Calculated properties

An In atom (with a share of the trapped electrons; neighbours O at 2.06 and 2.15 Å; H at 1.89 Å; nearest metal In at 2.76 Å; 1.55 Å from the defect) at an O vacancy holding one H (charge -1; as H on metal; the missing O was bonded to 2 In and 2 Zn; nearest metals In at 1.5 Å, In at 2.1 Å, Zn at 2.5 Å, Zn at 2.6 Å and Ga at 3.9 Å) in amorphous InGaZnO4 of low density (5.24 g/cm³) was studied in r2SCAN meta-GGA (remark: a learned potential made the glass; metals trap two of the electrons, and in HSE06 such forms are almost never as stable as charge +1), where its gain of s electrons in the atom's sphere (relative to the same atom without the defect) equals 0.13.